CsCl-type RuTa; AM05 (remark: doubtful: the cell is unstable against strain in DFT); elastic constant C11 156.8 GPa; elastic constant C12 330.4 GPa; elastic constant C44 92.33 GPa
Al8P5As3 in Pm; DFT (LDA); hole conductivity effective mass (directional harmonic mean) 0.360 mₑ
CuScO2 in P4/mmm; DFT (PBE); formation enthalpy -1.76 eV atom⁻¹
Tl9Sb2AsS9 in P3m1; RPBE; conduction-band effective mass 0.60 mₑ
SnSi5Ge6 in Pmm2; DFT (LDA); formation enthalpy 0.05 eV atom⁻¹
α-CsCl in Pm-3m; GW (G0W0 from PBE); calculated smallest direct gap 7.949 eV [experiment: band gap 8.1 eV]
ZnFeNiO4 in Imma, -1% biaxial strain in the (100) plane; DFT (PBE); length of lattice vector a 5.859 angstrom; b lattice parameter 5.768 angstrom; lattice parameter c 8.279 angstrom; mass per unit volume 5.790 g/cm^3; mean nearest-neighbour distance 1.918 angstrom; minimum first-shell distance around Ni 1.973 angstrom
TaNbO5 in Pmc21, +3% biaxial strain in the (010) plane; DFT (r2SCAN); calculated smallest direct gap 3.019 eV
Ga2O3 in R-3; DFT (PBEsol); frequency of the lowest Γ-point optical mode (negative values denote imaginary frequencies) 131.9 cm⁻¹; ⟨ε_∞⟩ 4.190; directionally averaged long-wavelength refractive index 2.047; double refraction (n_e − n_o) -0.093 [experiment: Ga2O3 (C2/m): electronic permittivity 3.7 (from n squared); Ga2O3 (β, C2/m): refractive index 1.9 (approximate, near infrared)]
CPH6F, 2D sheet; TPSS (remark: doubtful); electron affinity 2.49 eV
WTa2 in P-3m1, with the lattice vectors of WMo2; DFT (PBEsol); mean nearest-neighbour distance 2.671 angstrom; ⟨d⟩ from the Ta site to its 12 NNs 2.841 angstrom
Sc2AlN3 in C2/m; PET-OMat-S (machine-learned potential); volume per atom 10.6 A^3/atom
YSc3Ni4Sb4 in P-43m, at p = 12 GPa; DFT (r2SCAN); calculated smallest direct gap 0.401 eV
CdHg4SSe4 in Imm2; mBJ; conduction-band effective mass 0.05 mₑ
HfZrN2 in P-6m2, +2.4% biaxial strain in the (0001) plane; DFT (PBEsol) (remark: doubtful); mean Fermi velocity ⟨v_F⟩ 4.683 10⁵ m/s
Mg2Zn3O5 in R3m; DFT (PBEsol); volume per atom 11.9 A^3/atom
K2PbSnCl6 in P4/mmm; DFT (PBE); volume per atom 35.7 A^3/atom
HfO2 in P42/nmc, under biaxial strain of +2% in the (110) plane; HSE06@PBE; calculated smallest direct gap 6.462 eV [experiment: unstrained HfO2 (phase not stated): smallest direct gap 5.9 eV]
HfTiGe2 in R-3m; PET-OMAD-S (machine-learned potential); volume per atom 18.0 A^3/atom
HfGeO4 in I-4m2; GW (G0W0 from PBE); calculated smallest direct gap 4.785 eV
t-Se; r2SCAN+D3(BJ); conduction-band effective mass 0.21 mₑ
LiBiTi2O6 in Pmm2; HSE03; calculated VBM–CBM gap 3.95 eV
AgGaSeTe in Cm; rev-vdW-DF2; density of states within about 0.2 eV of the Fermi energy 0.441 states/eV per atom; mean Fermi velocity ⟨v_F⟩ 6.331 10⁵ m/s
Ir2CoAl3 in C2/m, uniaxially strained by +2.4% along [010]; DFT (r2SCAN); net magnetic moment μ 0.11 μB per atom